formula	system	theory	remark	log10 of the equilibrium fractional coverage by the intact molecule at 250 °C, ignoring reactions
amorphous Si3N4 with 4.3 NH2 and 4.3 NH per nm²	(diisopropylamino)silane adsorbed, 1.16 nm² cell, gas at 10 Pa	transition-state theory on rev-vdW-DF2//r2SCAN+rVV10	not checked against measurements; one patch of a glass that a learned potential made; the slab has a lower form	-8.8
bare W(110)	(cyclopentadienyl)tris(dimethylamido)hafnium adsorbed on a full inhibitor layer of butyl(dimethylamino)dimethylsilane (bound by SiMe2(nBu)(NMe2) → SiC8H20N* + ½ H2; 2.0 per nm²), 1.48 nm² cell, gas at 10 Pa	transition-state theory on optB88-vdW//r2SCAN+rVV10	not checked against measurements; with estimated vibrations	-4.3